DSH run on LTB [#110] finished: theoretical max. energy gap near EF = 10.19 eV, theoretical highest occupied to lowest unoccupied eigenvalue gap = 10.19 eV [measured: optical gap 7.3 eV (absorption edge)]